Calculated properties

bilayer of BiTeBr (Te-Bi-Br from the bottom) on BiTeBr (Br-Bi-Te from the bottom) in AcB AcB stacking, stacking written from the bottom layer up, anion sites capitalized | r2SCAN+rVV10 (remark: not checked against measurements) | ΔE relative to AcB CbA stacking: -11.51 meV per unit cell | interlayer distance between facing atomic planes: 3.232 Å | interlayer shear mode (SM) frequency for rigid layers: 13.7 cm-1 | layer-breathing mode (LBM) frequency for rigid layers: 21.0 cm-1